Calculated properties

| Crystal | Space group | Functional | Remark | Enthalpy of formation [eV/atom] |
|---|---|---|---|---|
| CdZr | P4/nmm | r2SCAN | - | -0.14 |
| BCd2Cl2O3Rb | R32, No. 155 | GAM | doubtful: it includes the strain energy of another functional's geometry | -1.57 |